| Formula | Case | Theory | Remark | Result |
|---|---|---|---|---|
| bare ruthenium(0001) | reaction [C4H9N]H* + Ru(EtCp)2 → [C4H9N]Ru(EtCp)* + EtCpH (Ru(EtCp)2 = bis(ethylcyclopentadienyl)ruthenium) at a full inhibitor layer of butylamine (bound by BuNH2 → C4H10N* + ½ H2; 2.5 per nm²), 1.57 nm² cell | r²SCAN+rVV10 | not checked against measurements | reaction energy from the separated reactants to the adsorbed products 1.12 eV |
| bare molybdenum(110) | reaction Zr(NMe2)4 → C8H23N4Zr* + H* (by C-H scission; Zr(NMe2)4 = tetrakis(dimethylamido)zirconium), 1.12 nm² cell | RPBE//r²SCAN+rVV10 | not checked against measurements | annealed-surface reaction energy, separated reactants to adsorbed products -0.78 eV |